r2SCAN run on Gd₃NbO₇ in C222₁, at T = 300 K finished: phonon frequency at which cumulative κ_lat reaches 50% of the total = 53 cm-1, phonon frequency at which cumulative κ_lat reaches 90% of the total = 219 cm-1
r2SCAN run on C-type scandium sesquioxide, at T = 600 K finished: phonon frequency at which cumulative κ_lat reaches 50% of the total = 82 cm-1, phonon frequency at which cumulative κ_lat reaches 90% of the total = 222 cm-1
r2SCAN run on Cu₂FeSiS₄ in I4̄2m, at T = 300 K finished: phonon frequency at which cumulative κ_lat reaches 50% of the total = 42 cm-1, phonon frequency at which cumulative κ_lat reaches 90% of the total = 78 cm-1
r2SCAN run on La₂SF₄ in R3̄m, at T = 300 K finished: phonon frequency at which cumulative κ_lat reaches 50% of the total = 62 cm-1, phonon frequency at which cumulative κ_lat reaches 90% of the total = 154 cm-1
r2SCAN run on PdIn6Ga2O8 in Fm-3m, at 600 K finished: phonon frequency at which cumulative κ_lat reaches 50% of the total = 54 cm-1, phonon frequency at which cumulative κ_lat reaches 90% of the total = 131 cm-1
r2SCAN+rVV10 run on ZnGa₂TeSe₃ in P1, at T = 600 K finished: phonon frequency at which cumulative κ_lat reaches 50% of the total = 38 cm-1, phonon frequency at which cumulative κ_lat reaches 90% of the total = 71 cm-1
r2SCAN+U+rVV10 run on CsVBr3 in P63/mmc, at 300 K finished: phonon frequency at which cumulative κ_lat reaches 50% of the total = 49 cm-1, phonon frequency at which cumulative κ_lat reaches 90% of the total = 212 cm-1
r2SCAN run on Zn₂OS in I4̄2d, at T = 300 K finished: phonon frequency at which cumulative κ_lat reaches 50% of the total = 54 cm-1, phonon frequency at which cumulative κ_lat reaches 90% of the total = 106 cm-1